Q: What does HSE06 give for AgBaSF (100) (P4/nmm, no. 129) (4.2 Å thin film)?
A: The ionization energy is 4.85 eV.

Q: What does r2SCAN+SOC give for Th2N2Se (11-20) (P-3m1, no. 164) (4.0 Å thin film)?
A: The ionization energy is 4.20 eV.

Task: estimate the HSE12 result for diaspore-type HGaO2 (010) (5.9 Å thin film).
Answer: ionization energy 8.83 eV

Q: What does HSE06 give for Zn3MgS3Se (11-20) (P3m1, no. 156) (3.9 Å thin film)?
A: The ionization energy is 6.92 eV.

Task: estimate the vdW-DF2 result for ScSr2O3Cl (100) (P4/nmm, no. 129) (10.2 Å thin film).
Answer: ionization energy 4.39 eV

Q: What does HISS give for the (110) surface of RbIn4I5 (I4/m) (7.7 Å film)?
A: The ionization energy is 5.81 eV.

Q: What does HSE06 give for IrK2Cl2Br4 (001) (C2/m, no. 12) (11.7 Å thin film)?
A: The ionization energy is 6.79 eV.

Q: What does HSE06 give for AuCuRb2Cl2Br4 (100) (I4/mmm, no. 139) (14.8 Å thin film)?
A: The ionization energy is 6.52 eV.